Calculated properties

Compound & Space group & System & Method & Remark & Surface energy per unit area [J m-2] \\
\hline
Hf$_2$NiZnN(100) slab & P4/nmm & 6.8 Å film & HSE12 & doubtful: it includes the strain energy of another functional's geometry & 1.80 \\
Mg$_4$ZnSn$_3$(110) slab & P4/mmm & 9.1 Å film & GGA-PBEsol & - & 0.61 \\
Ca2Ni2Ge & C2/c & (100) surface, 8.9 Å film & DFT-LDA & doubtful: it includes the strain energy of another functional's geometry & 1.10 \\
Mg$_3$Ir$_2$Ag(110) slab & P4/mmm & 11.2 Å film & GGA-PBEsol & - & 1.61 \\
BaAuO$_2$(11$\bar{2}$0) slab & R$\bar{3}$m & 10.4 Å film & SG4 & doubtful: it includes the strain energy of another functional's geometry & 0.34 \\
Mn$_2$CuAs$_2$O$_8$(001) slab & P$\bar{1}$ & 6.2 Å film & r²SCAN & - & 0.41 \\
Sc$_2$O(001) slab & I4$_1$/amd & 12.0 Å film & r2SCAN+D3(BJ)-ATM & - & 1.37 \\
Au$_2$Al(110) slab & Fm$\bar{3}$m & 12.7 Å film & rev-vdW-DF2 & doubtful: it includes the strain energy of another functional's geometry & 1.08 \\
Ta4Mo3 & R-3m & (0001) surface, 13.1 Å film & optB88-vdW & doubtful: it includes the strain energy of another functional's geometry & 2.95 \\
K$_5$H$_3$F$_2$(110) slab & C2/m & 14.6 Å film & vdW-DF2 & doubtful: it includes the strain energy of another functional's geometry & 0.52 \\
ordered PdGe$_{0.5}$Si$_{0.5}$(100) slab & P2$_1$ & 4.9 Å film & HSE & doubtful: it includes the strain energy of another functional's geometry & 0.60 \\
ScZrRu$_2$(110) slab & Fm$\bar{3}$m & 4.5 Å film & WC & doubtful: it includes the strain energy of another functional's geometry & 2.18 \\
Zr4In2N & I41/amd & (001) surface, 13.8 Å film & HSE & doubtful: it includes the strain energy of another functional's geometry & 1.21 \\
HfWO4 & Cmmm & (100) surface, 10.2 Å film & GGA-PBEsol & - & 1.14 \\
Pd3Te2 & R32 & (0001) surface, 7.9 Å film & SG4 & doubtful: it includes the strain energy of another functional's geometry & 1.21 \\
FeCoPdNi(110) slab & P4mm & 7.2 Å film & PET-OMat-S (machine-learned potential) & - & 1.97 \\
HgZn$_3$S$_3$Te(11$\bar{2}$0) slab & P3m1 & 10.0 Å film & r2SCAN+SOC & doubtful: it includes the strain energy of another functional's geometry & 0.21 \\
Pt$_2$NiAl$_4$(10$\bar{1}$0) slab & R$\bar{3}$m & 4.8 Å film & HSE & doubtful: it includes the strain energy of another functional's geometry & 1.71 \\
Sc$_2$CoSi$_2$(100) slab & P4/mbm & 6.1 Å film & GGA-PBEsol & - & 1.94 \\
YPdBC(100) slab & P4/nmm & 5.6 Å film & GGA-PBEsol & - & 2.06 \\
InNiBi(110) slab & F$\bar{4}$3m & 9.0 Å film & GGA-PBEsol & - & 0.64 \\
TaSiP(100) slab & P4/nmm & 5.1 Å film & GGA-PBEsol & - & 2.39 \\
La3Pt2NiZnSn2 & Amm2 & (010) surface, 12.9 Å film & GGA-PBEsol & - & 1.12 \\
Ag$_2$In(010) slab & Pnma & 8.4 Å film & PET-MAD-S 1.6 (machine-learned potential) & - & 0.82 \\